{"formula": "reaction Ta((CH3)3CN)(NH)* → Ta((CH3)3CN)* + NH* on N-terminated ε-TaN(10-11)", "xc": "rev-vdW-DF2", "remark": "this method puts whole depositions too far uphill", "reaction energy relative to isolated adsorbed species, without coadsorbate interactions [eV]": 0.21}
{"formula": "*Al(CH3)3Cl → *Al(CH3)2Cl + *CH3 on the Al-terminated (110) facet of Al3Ta", "xc": "optB88-vdW//rev-vdW-DF2", "remark": "this method puts whole depositions too far uphill", "reaction energy relative to isolated adsorbed species, without coadsorbate interactions [eV]": -0.52}
{"formula": "surface reaction O2(ads) → 2 O(ads) on O-precovered tetragonal MoSi2(112) (Si termination, 7.3 O/nm²)", "case": "1.24 nm² cell", "xc": "optB88-vdW//rev-vdW-DF2", "remark": "not checked against measurements; the surface itself rearranges; the layer rearranges into a lower form than its reference; an adsorbed state may be short-lived; it may split as it lands; the layer has a lower arrangement that the search missed; may include a further rebuilding of the surface", "reaction energy relative to isolated adsorbed species, without coadsorbate interactions [eV]": -5.67}
{"formula": "amorphous Al2O3 surface with an OH density of 7.2 nm⁻²", "case": "reaction O-[C3H7Cl2Si]* + MoO2Cl2 → O-MoOCl2(O[C3H7Cl2Si])* at a full inhibitor layer of trichloro(propyl)silane (bound by Si(nPr)Cl3 + H* → SiC3H7Cl2* + HCl; 2.7 per nm²), less one molecule per cell,, 1.11 nm² cell", "xc": "HSE06-D3(BJ)//r²SCAN+rVV10", "remark": "not checked against measurements; one patch of a glass that a learned potential made; the slab has a lower form", "energy change of reaction from isolated reactants to adsorbed products [eV]": -1.01}
{"formula": "scission of surface-bound Ti(CH3)(NH2)Cl3 into surface-bound Ti(CH3)Cl3 and NH2 on the N/Ti termination of TiN(100)", "xc": "r²SCAN+rVV10//rev-vdW-DF2", "remark": "this method puts whole depositions too far uphill", "reaction energy relative to isolated adsorbed species, without coadsorbate interactions [eV]": 0.21}
{"formula": "reaction Cu(vtms)* → Cu* + vtms* on Al-terminated θ-CuAl2(001)", "case": "vtms: vinyltrimethylsilane, SiC5H12", "xc": "optB88-vdW//rev-vdW-DF2", "remark": "this method puts whole depositions too far uphill; the surface itself rearranges", "reaction energy relative to isolated adsorbed species, without coadsorbate interactions [eV]": -0.30}
{"formula": "Si0.5Ge0.5(100)-(2×1), with one Cl on each dimer atom", "case": "reaction AsH3 → AsH2* + H*, 1.22 nm² cell", "xc": "optB88-vdW//r²SCAN+rVV10", "remark": "not checked against measurements; one random arrangement of the alloy", "energy change of reaction from isolated reactants to adsorbed products [eV]": 0.21}
{"formula": "otherwise bare Si(001)-(2×1) strained +3.0% in plane", "case": "reaction Cl* + H* → HCl(g) (recombinative desorption) at neighbouring atoms of two dimers in one row (Si-Cl and Si-H), 2.51 nm² cell", "xc": "RPBE//r²SCAN+rVV10", "remark": "not checked against measurements; a bare dimer is flat rather than buckled in some state; on this stretched face a flat dimer may be lower", "energy of reaction to the separated products [eV]": 2.32, "ΔE(ads. products), pre-desorption reaction energy [eV]": 2.17, "energy of desorption of the gaseous product [eV]": 0.15}